Computed values

Compound & Symmetry & System & Method & Remark & Result & measured \\
\hline
ZnLiCu$_{2}$La$_{4}$Si$_{4}$ & Imm2 & - & r2SCAN meta-GGA & - & average DOS within approximately ±0.4 eV of the Fermi level 0.523 states/eV per atom; max. Γ phonon freq. (computed cell) 477.2 cm⁻¹ & - \\
Hf2Zr2GeSi & C2 & - & BLYP & - & average DOS within approximately ±0.4 eV of the Fermi level 0.553 states/eV per atom & - \\
Mg2B2C & C2/m & - & r2SCAN meta-GGA & - & average DOS within approximately ±0.4 eV of the Fermi level 0.141 states/eV per atom; G$_{Hill}$ 24.49 GPa; E$_{Hill}$ 66.53 GPa; max. Γ phonon freq. (computed cell) 1538 cm⁻¹; polycrystalline Poisson's ratio ν (Hill average) 0.358; isotropic aggregate V$_{P}$ 7.322 km/s & - \\
SrCaF$_{2}$ & C2/m & - & HSE06 hybrid DFT & - & average DOS within approximately ±0.4 eV of the Fermi level 0.359 states/eV per atom & - \\
Al$_{6}$Ir$_{2}$CoTi$_{3}$ & Cmmm & at 10 GPa & vdW-DF & - & average DOS within approximately ±0.4 eV of the Fermi level 0.619 states/eV per atom & - \\
Cu$_{4}$CdMgO$_{6}$ & Pmm2 & - & AM05+U & doubtful: a missing or small moment may come from starting with too little spin, or none & average DOS within approximately ±0.4 eV of the Fermi level 0.306 states/eV per atom & - \\
Ni$_{2}$MgP$_{2}$ & Fmmm & - & HSE06 hybrid DFT & - & average DOS within approximately ±0.4 eV of the Fermi level 0.299 states/eV per atom & - \\
MoWPt8 & P4/m & - & GGA-PBEsol & - & average DOS within approximately ±0.4 eV of the Fermi level 0.858 states/eV per atom; G$_{Hill}$ 127.2 GPa; E$_{Hill}$ 334.7 GPa; max. Γ phonon freq. (computed cell) 197.2 cm⁻¹; mixing enthalpy with respect to I4/m MoPt$_{4}$ and I4/m WPt$_{4}$ -0.130 meV atom⁻¹; polycrystalline Poisson's ratio ν (Hill average) 0.316 & - \\
HfHgLaP$_{3}$ & P2$_{1}$/m & - & r²SCAN+D3(BJ) & - & average DOS within approximately ±0.4 eV of the Fermi level 0.190 states/eV per atom & - \\
PdPt$_{2}$Fe$_{3}$ & P4/mmm & - & HSE06 hybrid DFT & - & average DOS within approximately ±0.4 eV of the Fermi level 0.417 states/eV per atom; spin polarization near E$_{F}$ -56.95 %; maximum site-projected spin moment 3.525 μ_B & - \\
In5B2PSb6 & R3m & - & r2SCAN meta-GGA & - & average DOS within approximately ±0.4 eV of the Fermi level 0.075 states/eV per atom & - \\
SnIn$_{5}$Mg$_{2}$Ni$_{4}$ & P$\bar{4}$2m & - & SOGGA & - & average DOS within approximately ±0.4 eV of the Fermi level 0.485 states/eV per atom; mixing enthalpy with respect to P$\bar{4}$3m Ni$_{4}$Mg$_{3}$In$_{5}$ and P$\bar{4}$3m Ni$_{4}$In$_{5}$Sn$_{3}$ -3.791 meV atom⁻¹ & - \\
Ga$_{3}$Co$_{6}$NbTa$_{2}$ & Immm & - & HSE06 hybrid DFT & - & average DOS within approximately ±0.4 eV of the Fermi level 0.273 states/eV per atom; spin polarization near E$_{F}$ -4.65 %; maximum site-projected spin moment 1.407 μ_B; mixing enthalpy with respect to Fm$\bar{3}$m TaCo$_{2}$Ga and Fm$\bar{3}$m NbCo$_{2}$Ga 0.783 meV atom⁻¹ & - \\
MgZn3Zr4Rh4 & I4mm & - & HSE06 hybrid DFT & - & average DOS within approximately ±0.4 eV of the Fermi level 0.452 states/eV per atom; mixing enthalpy with respect to P4/nmm MgZrRh and P4/nmm ZnZrRh -2.223 meV atom⁻¹ & - \\
LuScN2 & Cmmm & - & GGA-PBEsol & - & average DOS within approximately ±0.4 eV of the Fermi level 0.053 states/eV per atom; G$_{Hill}$ 158.2 GPa; E$_{Hill}$ 374.4 GPa; polycrystalline Poisson's ratio ν (Hill average) 0.183; isotropic aggregate V$_{P}$ 6.921 km/s; polycrystalline shear wave velocity 4.309 km/s & - \\
Al$_{3}$ZnFeMn & I4/mmm & - & PBEsol+SOC & - & average DOS within approximately ±0.4 eV of the Fermi level 0.744 states/eV per atom; maximum site-projected spin moment 1.283 μ_B; largest orbital moment magnitude on any atom 0.030 μ_B & - \\
Ag$_{2}$PdLiZr$_{8}$ & I4/mmm & - & HSE06 hybrid DFT & - & average DOS within approximately ±0.4 eV of the Fermi level 0.482 states/eV per atom; max. Γ phonon freq. (computed cell) 411.7 cm⁻¹; mixing enthalpy with respect to P4/mmm Zr$_{4}$PdAg and P4/mmm Zr$_{4}$LiAg -10.77 meV atom⁻¹ & - \\
AuLiPd$_{6}$Pt$_{4}$ & I4/mmm & - & HSE12s & - & average DOS within approximately ±0.4 eV of the Fermi level 0.862 states/eV per atom & - \\
TiTaC$_{2}$ & P$\bar{6}$m2 & - & HSE06 hybrid DFT & - & average DOS within approximately ±0.4 eV of the Fermi level 0.255 states/eV per atom & - \\
cubic perovskite strontium ferrate(IV) & - & - & DFT-LDA & - & average DOS within approximately ±0.4 eV of the Fermi level 0.266 states/eV per atom; spin polarization near E$_{F}$ -35.50 %; maximum site-projected spin moment 2.527 μ_B & ordered moment = 2.7 μB (perovskite, for Fe, 77 K, helical spin structure) \\
Ca2Rh3Cu2B4 & Fmmm & - & r²SCAN+rVV10 & - & average DOS within approximately ±0.4 eV of the Fermi level 0.346 states/eV per atom & - \\
In$_{3}$NiCo$_{2}$ & P4/mmm & - & BLYP & - & average DOS within approximately ±0.4 eV of the Fermi level 0.720 states/eV per atom; spin polarization near E$_{F}$ -14.34 %; maximum site-projected spin moment 0.615 μ_B & - \\
AlZnCuCo & Cmm2 & - & AM05 & - & average DOS within approximately ±0.4 eV of the Fermi level 0.495 states/eV per atom; spin polarization near E$_{F}$ -0.41 %; maximum site-projected spin moment 0.320 μ_B & - \\
Pb$_{2}$Ir & Fm$\bar{3}$m & - & GGA-PBEsol & - & average DOS within approximately ±0.4 eV of the Fermi level 0.465 states/eV per atom; max. Γ phonon freq. (computed cell) 129.3 cm⁻¹ & - \\
Sc2HfIn & P4/mmm & - & r2SCAN meta-GGA & - & average DOS within approximately ±0.4 eV of the Fermi level 0.917 states/eV per atom; max. Γ phonon freq. (computed cell) 239.1 cm⁻¹ & - \\
PdZrHfMg & P4mm & - & DFT-LDA & - & average DOS within approximately ±0.4 eV of the Fermi level 0.616 states/eV per atom & - \\
Ba2Pt2SnSbGe4 & Amm2 & - & GGA-PBEsol & doubtful: the average over energy may be far from the value at the Fermi level itself, and can even change the other way & average DOS within approximately ±0.4 eV of the Fermi level 0.328 states/eV per atom & - \\
HfNbVN3 & P312 & - & r2SCAN meta-GGA & - & average DOS within approximately ±0.4 eV of the Fermi level 0.317 states/eV per atom; spin polarization near E$_{F}$ -44.67 %; maximum site-projected spin moment 1.571 μ_B & - \\
NiSrSi$_{3}$ & Fmm2 & - & GGA-PBEsol & - & average DOS within approximately ±0.4 eV of the Fermi level 0.305 states/eV per atom; max. Γ phonon freq. (computed cell) 356.8 cm⁻¹ & - \\
ZrWSn2Se3S5 & P1 & - & HSE06 hybrid DFT & - & average DOS within approximately ±0.4 eV of the Fermi level 0.262 states/eV per atom & - \\
VNb$_{3}$Co$_{4}$ & I4/mmm & - & SOGGA & - & average DOS within approximately ±0.4 eV of the Fermi level 1.135 states/eV per atom; mixing enthalpy with respect to P4/mmm CoV and P4/mmm CoNb 27.80 meV atom⁻¹ & - \\
Ga$_{2}$CuTi & C2/m & - & SOGGA11 & - & average DOS within approximately ±0.4 eV of the Fermi level 0.466 states/eV per atom & - \\